Calculated properties

Task: estimate the MACE-MPA-0 (machine-learned potential) result for Zr<sub>3</sub>Si<sub>3</sub>N<sub>8</sub> [R3, No. 146].
Answer: heat of formation -1.06 eV per atom

Task: estimate the GGA-PBE result for La<sub>2</sub>YScO<sub>6</sub> [P3m1, No. 156].
Answer: heat of formation -3.40 eV per atom